DFT results

La2ScAlO (P4/mmm) by r2SCAN => La 5d electron count per atom (filled states) 2.2, lanthanum 5d band centre (filled states only, Fermi level at zero) -1.63 eV, La 4f electron count per atom (filled states) 0.1, lanthanum 4f band centre (filled states only, Fermi level at zero) -1.68 eV, Sc 3d electron count per atom (filled states) 1.5, scandium 3d band centre (filled states only, Fermi level at zero) -1.79 eV
Y4PtTe3 (Cmmm) by r2SCAN+rVV10 => Y 4d electron count per atom (filled states) 2.1, yttrium 4d band centre (filled states only, Fermi level at zero) -2.89 eV, Pt 5d electron count per atom (filled states) 8.9, platinum 5d band centre (filled states only, Fermi level at zero) -3.65 eV, Te 5s electron count per atom (filled states) 1.6, tellurium 5s band centre (filled states only, Fermi level at zero) -12.37 eV